DFT results

When Ba2FeH6 (Fm-3m) is calculated with HSE06 hybrid DFT, the calculated bandgap is 3.45 eV.